## NiPd3Cu4 [P4/mmm]
r2SCAN + SOC results
orbital moment per Ni atom (M ∥ c): 0.065 μB
Ni orbital moment for magnetization along the a axis: 0.062 μB

## tetragonal Rh$_{3}$NbTi$_{2}$ [P4/mmm, tetragonal]
r2SCAN results
E$_{form}$: -0.69 eV atom⁻¹